Calculated properties

When an ordered monolayer of the thiol C11H25NS (R-SH → RS* + ½ H2, R = 11-aminoundecyl) on bare Mo(110) substrate (4.09 molecules per nm², 2 per cell) is calculated with r2SCAN+rVV10 on rev-vdW-DF2 geometries (remark: not checked against measurements), the energy change per molecule on reaction of the gas with the uncoated surface (negative if energy is released) is -3.66 eV and the work function of the bare surface is 4.77 eV.
We ran r2SCAN on Re interstitial migration in tetragonal Ta4N5 (space group I4/m) and found that its Bader charge on Re at the saddle point is 1.11 e, its transition-state rhenium magnetic moment is 0 μB, its V_rel (saddle point) is 15.7 Å^3, its shortest Re-N interatomic distance at the saddle point is 2.08 Å and its shortest Re-Ta interatomic distance at the saddle point is 2.70 Å.
We ran optB88-vdW//rev-vdW-DF2 on the dissociation of SiH4* into SiH3* and H* on the Si-terminated NiSi2(111) surface precovered with 15.6 Si atoms/nm² (1.15 nm² cell) (remark: the same calculation in rev-vdW-DF2 missed its lab check on clean surfaces' barriers) and found that its transition-state energy relative to the adsorbed reactant is 0.88 eV, its TS energy vs. gas-phase reactant is 0.66 eV and its difference in gas-referenced transition-state energy between the covered and clean surfaces (covered − clean) is 0.03 eV.
We ran r2SCAN on P diffusion in bulk hcp Ru (remark: this method missed its lab check) and found that its Q (formation + migration) is 3.62 eV.